formula & case & functional & remark & result \\
\hline
alpha-Al$_2$O$_3$ & nitrogen interstitial ($\mathrm{N_{i}}$), lowest formation energy configuration for each q & HSE06 & the supercell may bias an open shell's anisotropy; not checked against measurements & slope of the defect formation energy versus biaxial strain in the (001) plane (tensile positive) for charge state 0 -306 meV/%; lowest slope of formation energy vs. tensile strain among defect orientations, uniaxial stress along [100], charge 0 -186 meV/%; strain derivative of the defect formation energy for uniaxial stress along [100] (tensile strain positive), charge state 0, maximum over defect orientations -66 meV/% \\
ionization equilibrium [TeF$_6$(OH)]⁻ ⇌ H⁺ + [TeOF$_6$]²⁻ in water & - & ωB97M-V/C-PCM//B3LYP-D4 with no outer waters and a literature proton hydration energy & the same calculation in ωB97M-V/SMD missed its lab check & acid ionization constant (pK_a) at 25 °C 3.0 \\
the reaction C2H5* → CH3CH* + H* on Pt(111) & - & r2SCAN+rVV10//rev-vdW-DF2 & not checked against measurements & reaction energy at infinite separation of the adsorbed species -0.13 eV \\
amorphous In-Ga mixed oxide with a molar In-to-Ga ratio of 1:5 & Ga atom (bonded to 4 O; 3.22 Å from the defect) at interstitial H (charge -1; as H on metal; nearest metals Ga at 1.7 Å, In at 2.0 Å, Ga at 3.1 Å, Ga at 3.2 Å and Ga at 3.2 Å) & LAK on r2SCAN geometries & such values missed their lab check; a learned potential made the glass; usually not the lowest form at this charge; includes a lasting rearrangement of the glass & C_Q (e²qQ/h) of ⁷¹Ga 14.7 MHz \\